{"compound": "TaNbMo2P4", "space_group": "Pmm2", "method": "MACE-MPA-0 (machine-learned potential)", "lowest zone-centre optic mode frequency (negative when imaginary) [cm⁻¹]": 82.89}
{"compound": "β-Si3N4", "space_group": "P6_3/m", "system": "uniaxial [1-100] strain of -2%", "method": "CHGNet 0.3.0 (machine-learned potential)", "lowest zone-centre optic mode frequency (negative when imaginary) [cm⁻¹]": 134.2}
{"compound": "ordered CsCl0.5Br0.5", "space_group": "P4/mmm", "method": "DFT-r2SCAN", "lowest zone-centre optic mode frequency (negative when imaginary) [cm⁻¹]": 42.24}
{"compound": "Cd3SSe2", "space_group": "P3m1", "method": "DFT-PBE", "lowest zone-centre optic mode frequency (negative when imaginary) [cm⁻¹]": 29.62}
{"compound": "Al4As3P", "space_group": "P-43m", "method": "DFT-PBE", "lowest zone-centre optic mode frequency (negative when imaginary) [cm⁻¹]": 99.83, "relative permittivity εr (electronic contribution, averaged over directions)": 9.162, "n∞ (orientational average)": 3.027, "extraordinary minus ordinary refractive index": 0.000}
{"compound": "Na6TaNbO16", "space_group": "C2", "method": "SevenNet-l3i5 (machine-learned potential)", "lowest zone-centre optic mode frequency (negative when imaginary) [cm⁻¹]": -44.33}
{"compound": "AuCuSn2", "space_group": "P-3m1", "method": "MACE-MPA-0 (machine-learned potential)", "lowest zone-centre optic mode frequency (negative when imaginary) [cm⁻¹]": 28.74}
{"compound": "TlSbGe2N4", "space_group": "I-4", "method": "MACE-MPA-0 (machine-learned potential)", "lowest zone-centre optic mode frequency (negative when imaginary) [cm⁻¹]": -56.31}